Calculated properties

## MgRuCoSi [F-43m], (110) surface, 6.2 Å film
DFT-r2SCAN results
work function: 4.24 eV

## YPdGe2 [Cmcm, no. 63], (001) surface plane, 8.5 Å thick layer
DFT-PBEsol results
work function: 4.06 eV

## Mg2Ge [P-62m], (10-10) surface, 12.3 Å film
rVV10 results
work function: 3.80 eV

## VSn2Se6 [R-3, no. 148], isolated sheet, 1-layer slab
DFT (LDA) results
remark: doubtful
work function: 5.97 eV